Cr4MnMgO8 (I-4m2) was studied in PBE+U, where its maximum site-projected spin moment equals 4.560 μB.
Within PBE, CrN (I4/mmm) (+2.4% biaxial strain in the (001) plane) is found to have a maximum site-projected spin moment of 2.444 μB, an energy relative to the unstrained structure of 18.88 meV/atom and a mean in-plane stress σ∥ (positive = tensile) of 13.77 GPa. Measurements on unstrained CrN (phase not stated) find an ordered moment of 2.4 μB (for Cr, 77 K).